1. Sr₂SbAs₃O₁₂ [P-31m], gap: HSE06, wavelength: 589, thickness: 500: r2SCAN with independent particles and HSE06's gap, at 589 nm refractive index at 589 nm (for photon energies below the direct gap) 1.80, refractive-index anisotropy Δn at 589 nm (when below the direct energy gap) 0.047
2. MgCaBa₃Si₂N₆ [Cc], gap: HSE06, wavelength: 589, thickness: 500: r2SCAN with independent particles and HSE06's gap, at 589 nm refractive index at 589 nm (for photon energies below the direct gap) 2.35, refractive-index anisotropy Δn at 589 nm (when below the direct energy gap) 0.033
3. Ce₂Sr₆O₉ [Cmcm], gap: HSE06, wavelength: 589, thickness: 500: r2SCAN with independent particles and HSE06's gap, at 589 nm refractive index at 589 nm (for photon energies below the direct gap) 1.90, refractive-index anisotropy Δn at 589 nm (when below the direct energy gap) 0.018
4. NbAgKCsS₄ [C2/c], gap: HSE06, wavelength: 589, thickness: 500: r2SCAN with independent particles and HSE06's gap, at 589 nm refractive index at 589 nm (for photon energies below the direct gap) 2.29, refractive-index anisotropy Δn at 589 nm (when below the direct energy gap) 0.140
5. Al₈AgY₂₃O₄₈ [P1], gap: HSE06, wavelength: 589, thickness: 500: r2SCAN with independent particles and HSE06's gap, at 589 nm refractive index at 589 nm (for photon energies below the direct gap) 2.08, refractive-index anisotropy Δn at 589 nm (when below the direct energy gap) 0.226
6. Ruddlesden-Popper Sr2TiO4 [I4/mmm], gap: HSE06, wavelength: 589, thickness: 500: r2SCAN with independent particles and HSE06's gap, at 589 nm refractive index at 589 nm (for photon energies below the direct gap) 2.11, refractive-index anisotropy Δn at 589 nm (when below the direct energy gap) 0.032
7. NbTaK₂O₆ [P4mm], gap: HSE06, wavelength: 589, thickness: 500: r2SCAN with independent particles and HSE06's gap, at 589 nm refractive index at 589 nm (for photon energies below the direct gap) 2.20, refractive-index anisotropy Δn at 589 nm (when below the direct energy gap) 0.085
8. HgC12F23 [P-1], gap: HSE06, wavelength: 589, thickness: 500: r2SCAN with independent particles and HSE06's gap, at 589 nm refractive index at 589 nm (for photon energies below the direct gap) 1.52, refractive-index anisotropy Δn at 589 nm (when below the direct energy gap) 0.206